Computed values

crystal, symmetry, case, functional, remark, result
CaAuB, "P-6m2, #187", -, LDA (VWN), -, density of states within about 0.2 eV of the Fermi level 0.634 states/eV per atom
HfNbMo2, "P4/mmm, #123", -, TPSS, -, density of states within about 0.2 eV of the Fermi level 1.143 states/eV per atom; mean Fermi velocity 4.671 10⁵ m/s
tetragonal GeP, -, -, mBEEF, -, density of states within about 0.2 eV of the Fermi level 0.196 states/eV per atom; mean Fermi velocity 15.29 10⁵ m/s
Zr3Au, "P4/mmm, #123", fixed Nb3Au cell, TPSS, -, density of states within about 0.2 eV of the Fermi level 1.186 states/eV per atom; mean Fermi velocity 3.332 10⁵ m/s
TiCo4Ga, "F-43m, #216", -, mBEEF, doubtful, density of states within about 0.2 eV of the Fermi level 0.672 states/eV per atom; spin polarisation near the Fermi level -13.88 %; largest spin moment on one atom 1.193 μB
Cu2In, "C2/c, #15", under biaxial strain of +2.4% in the (010) plane, LDA, -, density of states within about 0.2 eV of the Fermi level 0.280 states/eV per atom
MgScPdSn, "F-43m, #216", -, AM05, -, density of states within about 0.2 eV of the Fermi level 0.406 states/eV per atom
Ta3NbW4, P4/mmm, -, vdW-DF3-opt1, -, density of states within about 0.2 eV of the Fermi level 0.681 states/eV per atom
Ni7Al, "I4/mmm, #139", under biaxial strain of -0.75% in the (100) plane, HSE06, -, density of states within about 0.2 eV of the Fermi level 0.275 states/eV per atom; spin polarisation near the Fermi level -8.16 %; largest spin moment on one atom 0.984 μB
Ga5N2P2As, "R3m, #160", fixed Al5N2P2As cell, LDA, -, density of states within about 0.2 eV of the Fermi level 0.056 states/eV per atom
Rh5Pb, R32, -, PBEsol+SOC, -, density of states within about 0.2 eV of the Fermi level 1.677 states/eV per atom
LaYCo, Immm, at 6 GPa, PBEsol, "doubtful: the average over energy may be far from the value at the Fermi level itself, and can even change the other way", density of states within about 0.2 eV of the Fermi level 0.905 states/eV per atom